Within r2SCAN+rVV10, the WSe₂(0001) (P6₃/mmc)/Ba₅Ta₄O₁₅(0001) (P-3m1) interface is found to have a work of separation of 0.382 J/m², a shortest distance across of 3.45 Å and an interface dipole of 0.364 eV.
Within r2SCAN+rVV10, the Ag(111) (Fm-3m)/Nb₂Se₃(10-1) (P2₁/m) interface, fit 2 is found to have a work of separation of 0.952 J/m², a shortest distance across of 2.66 Å and a contact potential of -0.274 eV.
Within r2SCAN+rVV10, the MoP(10-11) (P-6m2)/TiO₂(100) (P4₂/mnm) interface (remark: this method failed a lab check: work of separation) is found to have a work of separation of 1.28 J/m².
Within r2SCAN+rVV10, the LiF(100) (Fm-3m)/SiB₃(100) (Imma) interface is found to have a work of separation of 0.316 J/m² and a shortest distance across of 1.85 Å.
Within r2SCAN+rVV10, the ZnP₂(001) (P4₃2₁2)/GeAsSe(001) (Pnna) interface is found to have a work of separation of 0.355 J/m², a shortest distance across of 3.17 Å and an interface dipole of 0.0419 eV.
Within r2SCAN+rVV10, the La₂BiO₂(101) (I4/mmm)/Cs₂O(0001) (R-3m) interface (remark: this method failed a lab check: work of separation) is found to have a work of separation of 0.586 J/m².
Within r2SCAN+rVV10, the CuCl(110) (F-43m)/GaP(110) (F-43m) interface is found to have a work of separation of 1.17 J/m², a shortest distance across of 2.17 Å and an interface dipole of -0.178 eV.
the CaF₂(110) (Fm-3m)/CsO(011) (Immm) interface was studied in r2SCAN+rVV10, where its work of separation equals 0.345 J/m², its shortest distance across equals 2.34 Å and its interface dipole equals 1.45 eV.